Computed values

Crystal & Case & Functional & Remark & Result \\
\hline
amorphous Ga-Zn-O with Ga:Zn = 1:5 & Zn atom (bonded to 4 O; to 5 O without the defect; 2.86 Å from the defect) at interstitial H (charge +1; as a hydroxyl; nearest metals Ga at 2.5 Å, Zn at 2.6 Å, Zn at 2.9 Å, Zn at 2.9 Å and Zn at 3.0 Å) & r²SCAN & such values missed their lab check; a learned potential made the glass; the sign means little, as η is near 1 & ⁶⁷Zn C_Q -29.2 MHz; EFG tensor asymmetry 0.99 \\
amorphous In-Zn oxide (In:Zn = 1:2) & Zn atom (bonded to 4 O at 1.97 to 2.07 Å), defect-free, quenched sample 3 & LAK on r²SCAN geometries & such values missed their lab check; a learned potential made the glass & ⁶⁷Zn C_Q 20.3 MHz \\